Calculated properties

Within PBEsol, a Co(In) center in c-In2O3 (In site with S6 symmetry, neutral charge state) is found to have a minimum principal value of the onsite force-constant tensor Φii of the cobalt atom of 20.2 eV/Å², a middle eigenvalue of the on-site force-constant matrix of Co of 22.0 eV/Å² and an on-site spring constant k_max of cobalt in the direction of greatest stiffness of 22.0 eV/Å². Co on Al's site in wurtzite AlN [P63mc] (neutral, 4 unpaired electrons) was studied in HSE06, where its minimum principal value of the onsite force-constant tensor Φii of the cobalt atom equals 12.7 eV/Å², its middle eigenvalue of the on-site force-constant matrix of Co equals 13.5 eV/Å² and its on-site spring constant k_max of cobalt in the direction of greatest stiffness equals 20.7 eV/Å². Co on Al's site in α-Al2O3 [R-3c] (charge -1, 3 unpaired electrons) was studied in r2SCAN, where its minimum principal value of the onsite force-constant tensor Φii of the cobalt atom equals 12.6 eV/Å², its middle eigenvalue of the on-site force-constant matrix of Co equals 19.3 eV/Å² and its on-site spring constant k_max of cobalt in the direction of greatest stiffness equals 19.3 eV/Å². Within HSE06, a Co(Si) center in c-Si (defect charge of +1) (remark: from a small supercell, whose images affect the defect strongly) is found to have an isotropic on-site force constant of Co of 12.7 eV/Å².